Calculated properties

amorphous In-Zn oxide (In:Zn = 1:2), Zn atom (bonded to 5 O; to 4 O without the defect; 4.00 Å from the defect) at interstitial H (charge -1; as a hydroxyl; nearest metals Zn at 2.3 Å, Zn at 2.5 Å, In at 2.6 Å, In at 2.6 Å and In at 2.8 Å)
functional: LAK on r2SCAN geometries
remark: such values missed their lab check; a learned potential made the glass; it may ionize in a larger cell; metals trap two of the electrons, and in HSE06 such forms are almost never as stable as charge +1; includes a lasting rearrangement of the glass
⁶⁷Zn quadrupole coupling C_Q (eQV_zz/h): -14.6 MHz

am-InGaZnO4, Zn atom (bonded to 3 O and 1 H; to 4 O without the defect; 1.80 Å from the defect) at an O vacancy holding one H (charge -1; as H on metal; the missing O was bonded to 1 Ga and 3 Zn; nearest metals Zn at 1.6 Å, Zn at 1.8 Å, Ga at 1.9 Å, Zn at 2.0 Å and In at 3.4 Å)
functional: r²SCAN
remark: such values missed their lab check; a learned potential made the glass; metals trap two of the electrons, and in HSE06 such forms are almost never as stable as charge +1; the sign means little, as η is near 1
⁶⁷Zn quadrupole coupling C_Q (eQV_zz/h): 20.4 MHz
η (EFG): 0.97

amorphous In-Zn oxide (In:Zn = 1:3), Zn atom (bonded to 3 O and 1 H; to 4 O without the defect; 1.90 Å from the defect) at an O vacancy holding one H (charge +1; as H on metal; the missing O was bonded to 4 Zn; nearest metals Zn at 1.9 Å, Zn at 2.0 Å, Zn at 2.0 Å, Zn at 3.0 Å and Zn at 3.5 Å)
functional: r²SCAN
remark: such values missed their lab check; a learned potential made the glass
⁶⁷Zn quadrupole coupling C_Q (eQV_zz/h): -17.2 MHz
η (EFG): 0.56

amorphous In-Ga-Zn oxide (In:Ga:Zn = 2:1:2), Zn atom (bonded to 4 O; 3.79 Å from the defect) at an O vacancy (charge 0; the missing O was bonded to 1 In, 1 Ga and 1 Zn; nearest metals Ga at 1.7 Å, Zn at 1.8 Å, Zn at 2.6 Å, In at 2.9 Å and Ga at 3.7 Å)
functional: HSE06 on r2SCAN geometries
remark: such values missed their lab check; a learned potential made the glass
⁶⁷Zn quadrupole coupling C_Q (eQV_zz/h): 23.7 MHz